{"formula": "the first intermediate in the aqueous cleavage of the Ge-Si bond of Ge(OH)2-Si on an edge of a ten-atom cage cut from silicon and capped with H, as on a (100) face, with Si elsewhere (a cluster model of SiGe) by HF", "case": "3 further explicit waters, etchant at 1 mol/L, associative path; at this point: adduct", "xc": "B3LYP-D4/C-PCM", "germanium–silicon separation along the bond to the leaving group [Å]": 2.407, "new-bond length d(Ge–F) [Å]": 2.121, "∠(new ligand–central atom–leaving group) [degrees]": 85}
{"formula": "the second intermediate in the aqueous cleavage of the Ge-Si bond of Ge(SiH3)(OH)F-SiH3 (a cluster model of SiGe) by HF", "case": "3 further explicit waters, etchant at 1 mol/L, associative path; at this point: with the bond broken and a new group on the center", "xc": "B3LYP-D4/C-PCM", "germanium–silicon separation along the bond to the leaving group [Å]": 4.106}
{"formula": "second intermediate formed when HF₂⁻ with NH₄⁺ cleaves the Ge–Si bond of the SiGe cluster model GeH(OH)₂–SiH₃ in water", "case": "3 further explicit waters, etchant at 1 mol/L, its parts already together, associative path; at this point: with the bond broken and a new group on the center", "xc": "B3LYP-D4/C-PCM", "germanium–silicon separation along the bond to the leaving group [Å]": 4.306, "new-bond length d(Ge–F) [Å]": 1.804, "∠(new ligand–central atom–leaving group) [degrees]": 75}
{"formula": "intermediate in the aqueous oxidation of the Ge-Si bond of Ge(OH)3-SiH3 (a cluster model of SiGe) by peracetic acid", "case": "3 further explicit waters, etchant at 1 mol/L, multistep oxidation; at this point: with the bond broken and nothing in its place", "xc": "B3LYP-D4/C-PCM", "germanium–silicon separation along the bond to the leaving group [Å]": 4.433}
{"formula": "the intermediate in the aqueous oxidation of the Ge-Si bond of GeH(OH)2-SiH3 (a cluster model of SiGe) by H2O2 with NH3", "case": "3 further explicit waters, etchant at 1 mol/L, its parts already together, multistep oxidation; at this point: with the bond whole", "xc": "B3LYP-D4/C-PCM", "germanium–silicon separation along the bond to the leaving group [Å]": 2.416}